{"formula": "T′-La2CuO4", "sg": "I4/mmm", "case": "+1% biaxial strain in the (110) plane", "xc": "HSE06", "DOS within ~0.2 eV of EF [states/eV per atom]": 0.085, "strain-induced change in total energy [meV atom⁻¹]": 2.598, "average in-plane normal stress (+ tensile, − compressive) [GPa]": 2.855}
{"formula": "tetragonal C1 Ge1 Si2", "sg": "P-4m2, no. 115", "xc": "HSE06", "DOS within ~0.2 eV of EF [states/eV per atom]": 0.077}
{"formula": "tetragonal TiTa2Nb3 intermetallic", "sg": "P4/mmm, no. 123", "case": "ε_[110] = +3%, uniaxial", "xc": "PBEsol", "DOS within ~0.2 eV of EF [states/eV per atom]": 1.622, "strain-induced change in total energy [meV atom⁻¹]": 4.830, "axial stress under uniaxial loading (tensile positive) [GPa]": 2.896}
{"formula": "hexagonal Ti2RhC (titanium rhodium carbide)", "sg": "P6_3/mmc, no. 194", "case": "using the V2RhC cell parameters", "xc": "r²SCAN", "DOS within ~0.2 eV of EF [states/eV per atom]": 0.410}